Computed values

PBE0-D3(BJ) run on gaseous Hf(vinyl)4 finished: Hf-C internuclear separation (center-ligand) = 2.177 Å, partial charge on the central Hf from IAO population analysis = 1.29 e, central-atom Hf charge from Bader charge analysis = 2.29 e
PBE0-D3(BJ) run on gaseous HfEtCl3 finished: Hf-C internuclear separation (center-ligand) = 2.162 Å, Hf-Cl internuclear separation (center-ligand) = 2.315 Å, partial charge on the central Hf from IAO population analysis = 1.29 e, central-atom Hf charge from Bader charge analysis = 2.36 e
PBE0-D3(BJ) run on gaseous HfEt4 finished: Hf-C internuclear separation (center-ligand) = 2.208 Å, partial charge on the central Hf from IAO population analysis = 1.51 e, central-atom Hf charge from Bader charge analysis = 2.26 e
ωB97X-D3(BJ) run on the reactant complex of the gas-phase reaction Hf(CH3O)3Cp + Si(NH2)4 → Hf(NHSi(NH2)3)(CH3O)3 + CpH, singlet; second reactant: a molecular model of an amino group; surface modeled: silicon nitride finished: r(Hf–C) of the scissile bond = 2.52 Å, Hf-C Mayer bond order (bond broken by the reaction) = 1.56, r(H–N) of the scissile bond = 1.01 Å, H-N Mayer bond order (bond broken by the reaction) = 0.91, d(Hf–N) for the bond formed by the reaction = 2.43 Å, Mayer bond order (MBO) of the Hf–N bond created during the reaction = 0.39
ωB97X-D3(BJ) run on gas-phase reaction Hf(MeCp)2(CH3)2 + Si(O)(OSiH3)2 → Hf(OSi(CH3)(OSiH3)2)(MeCp)2(CH3), second reactant: a molecular model of a silanone, which is an Si=O; surface modeled: silica finished: Hf–C distance in the product (broken bond) = 4.55 Å, Hf–C Mayer bond order in the product (broken bond) = 0.00, new Hf–O bond length in the product = 1.98 Å, Mayer bond order of the new Hf-O bond in the product = 0.89, new Si–C bond length in the product = 1.85 Å, Mayer bond order of the new Si-C bond in the product = 1.23
ωB97X-D3(BJ) run on the gas-phase reaction Hf(CH3)2Cp2 + cyclo[NHSiH2NHSiH2] → Hf(NHSiH2NHSiH2CH3)(CH3)Cp2, second reactant: a molecular model of a silazane ring of two Si; surface modeled: silicon nitride finished: Hf–C distance in the product (broken bond) = 4.99 Å, Hf–C Mayer bond order in the product (broken bond) = 0.00, new Hf–N bond length in the product = 2.09 Å, Mayer bond order of the new Hf-N bond in the product = 0.98, new Si–C bond length in the product = 1.87 Å, Mayer bond order of the new Si-C bond in the product = 1.11
ωB97X-D3(BJ) run on transition state of the gas-phase reaction Hf(CH3)2Cp2 + cyclo[OSiH2OSiH2OSiH2] → Hf(OSiH2OSiH2OSiH2CH3)(CH3)Cp2, singlet path; second reactant: a molecular model of a siloxane ring of three Si; surface modeled: silica finished: breaking hafnium–carbon bond distance = 2.53 Å, MBO of the breaking Hf–C bond = 0.54, breaking silicon–oxygen bond distance = 1.71 Å, MBO of the breaking Si–O bond = 0.82, Hf-O distance (forming bond) = 2.28 Å, forming-bond Hf-O Mayer BO = 0.27
ωB97X-D3(BJ) run on transition state of the gas-phase reaction HfCpCl3 + SiH3NHSiH3 → Hf(N(SiH3)2)Cl3 + CpH, singlet path; second reactant: a molecular model of an imide bridge; surface modeled: silicon nitride (remark: another of the model's groups binds in the highest saddle, which may lie too low) finished: breaking hafnium–carbon bond distance = 2.55 Å, MBO of the breaking Hf–C bond = 0.68, breaking hydrogen–nitrogen bond distance = 1.40 Å, MBO of the breaking H–N bond = 0.28, Hf-N distance (forming bond) = 2.15 Å, forming-bond Hf-N Mayer BO = 0.70
ωB97X-D3(BJ) run on gaseous HfMe(OMe), name: methoxo(methyl)hafnium finished: r(Hf-C) (center to ligand) = 2.181 Å, interatomic distance d(Hf-O) = 1.892 Å, angle C-Hf-O = 132 °
ωB97X-D3(BJ) run on gaseous HfEtCl2⁻, singlet, anion of: dichloro(ethyl)hafnium finished: r(Hf-C) (center to ligand) = 2.216 Å, r(Hf-Cl) (center to ligand) = 2.399 Å, narrowest C–Hf–Cl angle = 105 °, largest C–Hf–Cl bond angle = 115 °, Cl–Hf–Cl angle = 140 °
ωB97X-D3(BJ) run on product complex of the gas-phase reaction Hf(CH3)2Cp2 + Si(OH)2(OSiH3)2 → Hf(OSi(OH)(OSiH3)2)(CH3)2Cp + CpH, singlet; second reactant: a molecular model of a geminal silanol; surface modeled: silica finished: r(Hf–C) of the scissile bond = 4.31 Å, Hf-C Mayer bond order (bond broken by the reaction) = 0.00, r(H–O) of the scissile bond = 2.60 Å, H-O Mayer bond order (bond broken by the reaction) = 0.00, d(Hf–O) for the bond formed by the reaction = 1.96 Å, Mayer bond order (MBO) of the Hf–O bond created during the reaction = 0.90
ωB97X-D3(BJ) run on the gas-phase reaction HfCpCl3 + Si(O)(OSiH3)2 → Hf(OSi(OSiH3)2(cyclo[CHCHCHCHCH]))Cl3, second reactant: a molecular model of a silanone, which is an Si=O; surface modeled: silica finished: first reactant's reacting Hf–C bond length = 2.47 Å, Hf–C Mayer bond order in the first reactant (reacting bond) = 1.82, Hf partial charge in the first reactant (Hirshfeld scheme) = 0.56 e
ωB97X-D3(BJ) run on gas-phase reaction HfCpCl3 + SiH(OSiH3)3 → HfHCl3 + Si(OSiH3)3(cyclo[CHCHCHCHCH]), second reactant: a molecular model of a hydride; surface modeled: silica finished: first reactant's reacting Hf–C bond length = 2.47 Å, Hf–C Mayer bond order in the first reactant (reacting bond) = 1.82, Hf partial charge in the first reactant (Hirshfeld scheme) = 0.56 e, reacting Si-H bond distance in reactant 2 = 1.47 Å, Mayer's bond order for the reacting silicon-hydrogen bond in the second-listed reactant = 0.97, Si Hirshfeld charge (reaction site, second reactant) = 0.56 e
ωB97X-D3(BJ) run on gas-phase reaction Hf(CH3)2Cp2 + C6H5OH → Hf(OC6H5)(CH3)2Cp + CpH, second reactant: a molecular model of a phenolic hydroxyl; surface modeled: an oxidised carbon mask, or a resist finished: first reactant's reacting Hf–C bond length = 2.50 Å, Hf–C Mayer bond order in the first reactant (reacting bond) = 1.67, Hf partial charge in the first reactant (Hirshfeld scheme) = 0.53 e, reacting H-O bond distance in reactant 2 = 0.96 Å, Mayer's bond order for the reacting hydrogen-oxygen bond in the second-listed reactant = 0.96
ωB97X-D3(BJ) run on gas-phase reaction Hf(CH3)2Cp2 + Si(NH2)4 → Hf(NHSi(NH2)3)(CH3)Cp2 + CH4, second reactant: a molecular model of an amino group; surface modeled: silicon nitride finished: first reactant's reacting Hf–C bond length = 2.25 Å, Hf–C Mayer bond order in the first reactant (reacting bond) = 1.07, Hf partial charge in the first reactant (Hirshfeld scheme) = 0.53 e, reacting H-N bond distance in reactant 2 = 1.01 Å, Mayer's bond order for the reacting hydrogen-nitrogen bond in the second-listed reactant = 0.95
ωB97X-D3(BJ) run on reactant complex of the gas-phase reaction HfCp2Cl2 + B(OH)(OSiH3)2 → Hf(OB(OSiH3)2)CpCl2 + CpH, singlet; second reactant: a molecular model of boron's hydroxyl; surface modeled: silica finished: r(Hf–C) of the scissile bond = 2.48 Å, Hf-C Mayer bond order (bond broken by the reaction) = 1.85, r(H–O) of the scissile bond = 0.97 Å, H-O Mayer bond order (bond broken by the reaction) = 0.87, d(Hf–O) for the bond formed by the reaction = 4.39 Å, Mayer bond order (MBO) of the Hf–O bond created during the reaction = 0.00